First-principles data

optB88-vdW//r2SCAN+rVV10 predicts that the reaction HfCp2Cl2 → C10H9Cl2Hf* + H* (by C-H scission, with the H going to the surface's N; HfCp2Cl2 = dichlorobis(cyclopentadienyl)hafnium) on bare TiN(100) (1.16 nm² cell) (remark: not checked against measurements) has a reaction energy (from the separated reactants to the adsorbed products) of -0.65 eV.
rev-vdW-DF2 predicts that CH3CH(CH3)NCHCHNC(CH2)CH3(ads) → CH3CH(CH3)NCHCNC(CH2)CH3(ads) + H(ads) on Ni-terminated δ-Ni2Si(100) (axes b < a < c) (remark: not checked against measurements) has a reaction energy (each species adsorbed separately) of 0.28 eV.
rev-vdW-DF2//r2SCAN+rVV10 predicts that the reaction [C6H6N]* + HfCl4 → Cl* + [C6H6N]HfCl3 at a full inhibitor layer of aniline (bound by aniline + OH* → C6H6N* + H2O; 4.2 per nm²), less one molecule per cell, on Cu2O(100) with 5.6 bridging OH per nm² (a model of copper's native oxide) (1.43 nm² cell) (remark: not checked against measurements; a surface atom is drawn up, over an unknown barrier) has a reaction energy (from the separated reactants to the separated products) of 0.38 eV.
rev-vdW-DF2 gives the reaction CHC* → CH* + C* on Ru(0001) precovered with 5.9 I per nm² (1.02 nm² cell) (remark: not checked against measurements) a reaction energy (each species adsorbed separately) of -0.31 eV.
rev-vdW-DF2 gives MoOF4* + BH2* → MoOF3* + BH2F* on Mo(110) (remark: this method puts whole depositions too far uphill) a reaction energy (each species adsorbed separately) of -0.32 eV.
rev-vdW-DF2 predicts that CHCHCHCHCHCH* → 2 CHCHCH* on Cu(111) (remark: not checked against measurements) has a reaction energy (each species adsorbed separately) of 1.24 eV.
ωB97M-V//r2SCAN+rVV10 predicts that the etch step *TiF + HF(g) → *TiF-F + H (on 1 O) (HF splitting its H-F bond; once the site has reacted with 1 HF) on TiO2 termination of the clean tetragonal SrTiO3(001) surface (1.21 nm^2 surface supercell) (remark: not checked against measurements; a surface atom is also pulled from its site) has a reaction energy (from the separated reactants to the product) of -0.83 eV.
rev-vdW-DF2 predicts that Nb(CH3)3Cl2(ads) → Nb(CH3)2Cl2(ads) + CH3(ads) on NbSi2(10-12) with Si termination (remark: this method puts whole depositions too far uphill; the surface itself rearranges) has a reaction energy (each species adsorbed separately) of -1.55 eV.